HSE06 hybrid DFT gives Nb₂Ni in C2/m, no. 12 a volume of 15.2 Å³/atom.
HSE06 hybrid DFT predicts that a neutral native Zr interstitial in HfZr₂Pd₄As₄ in P1, no. 1 (33-site supercell, all Δμ = 0 relative to the elemental phases) (remark: doubtful: it includes the strain energy of another functional's geometry) has a formation energy of -1.79 eV.
r2SCAN meta-GGA predicts that Ge-site Si in Nb₂BGe in P6₃/mmc, no. 194 (1 out of 8) has a lattice constant a of 3.275 Å, a lattice constant c of 12.77 Å, a mean distance from the doped site to its 6 nearest neighbours of 2.689 Å and a change in volume per atom of -0.349 %.
DFT (PBEsol) predicts that a CsCu₂Cl₂I(100) slab in P2₁/m, no. 11 (14.1 Å slab) has an electron affinity of 2.37 eV.